{"compound": "MgTiCu2", "space_group": "P4/mmm", "method": "r2SCAN", "N_3d(EF) of Ti in states/(eV·Ti atom)": 1.22, "N_3d(EF) of Cu in states/(eV·Cu atom)": 0.10}
{"compound": "Fe2Ni5Pt5", "space_group": "C2/m", "method": "r2SCAN", "N_3d(EF) of Fe in states/(eV·Fe atom)": 0.40, "N_3d(EF) of Ni in states/(eV·Ni atom)": 0.97, "N_5d(EF) of Pt in states/(eV·Pt atom)": 0.40}
{"compound": "Ag2ZnSnTe3S", "space_group": "Cm", "method": "r2SCAN+rVV10", "N_4d(EF) of Ag in states/(eV·Ag atom)": 0.003, "N_3d(EF) of Zn in states/(eV·Zn atom)": 0.00, "N_5s(EF) of Sn in states/(eV·Sn atom)": 0.001, "N_5p(EF) of Sn in states/(eV·Sn atom)": 0.00, "N_5s(EF) of Te in states/(eV·Te atom)": 0.00, "N_5p(EF) of Te in states/(eV·Te atom)": 0.012}
{"compound": "La8GeAs3Se4", "space_group": "R-3m", "method": "r2SCAN+rVV10", "N_5d(EF) of La in states/(eV·La atom)": 0.53, "N_4f(EF) of La in states/(eV·La atom)": 0.086, "N_4s(EF) of Ge in states/(eV·Ge atom)": 0.001, "N_4p(EF) of Ge in states/(eV·Ge atom)": 0.13, "N_4s(EF) of As in states/(eV·As atom)": 0.001, "N_4p(EF) of As in states/(eV·As atom)": 0.066}
{"compound": "LaRhAg", "space_group": "Pmma", "method": "r2SCAN", "N_5d(EF) of La in states/(eV·La atom)": 0.47, "N_4f(EF) of La in states/(eV·La atom)": 0.057, "N_4d(EF) of Rh in states/(eV·Rh atom)": 0.67, "N_4d(EF) of Ag in states/(eV·Ag atom)": 0.052}
{"compound": "Y3Ir2Si4", "space_group": "C2/m", "method": "r2SCAN", "N_4d(EF) of Y in states/(eV·Y atom)": 0.59, "N_5d(EF) of Ir in states/(eV·Ir atom)": 0.35, "N_3p(EF) of Si in states/(eV·Si atom)": 0.18}
{"compound": "Mg2TiRh5B2", "space_group": "P4/mbm", "method": "r2SCAN", "N_3d(EF) of Ti in states/(eV·Ti atom)": 0.42, "N_4d(EF) of Rh in states/(eV·Rh atom)": 0.22, "N_2p(EF) of B in states/(eV·B atom)": 0.13}
{"compound": "Mn3Pd3Au2", "space_group": "Cmmm", "method": "r2SCAN", "N_3d(EF) of Mn in states/(eV·Mn atom)": 0.11, "N_4d(EF) of Pd in states/(eV·Pd atom)": 0.082, "N_5d(EF) of Au in states/(eV·Au atom)": 0.048}